Simulation summary

* ZnO, O vacancy defect neighboring O-site S (Vac_O–S_O), charge 0, atom: O with 4 Zn at 1.96 to 1.97 Å, 3.3 Å from the defect: HSE06 ΔSCF on r2SCAN geometries (remark: such values missed their lab check) O 1s core-electron binding energy shift (ΔCEBE) relative to the pristine lattice -0.07 eV
* the aqueous equilibrium [Hg(H2O)6]²⁺ + CH2N5⁻ ⇌ [Hg(CH3N5)(OH)(H2O)2]⁺ + 3 H2O, ligand, in any protonation state: 5-aminotetrazolate: ωB97M-V/SMD//B3LYP-D4 with 12 explicit outer waters (remark: this method missed its lab check; the method's mean absolute error on like measurements is 1.8 log units) log stability constant (log₁₀ K) at 25 °C 6.3, standard reaction free energy ΔG° at 25 °C -35.9 kJ/mol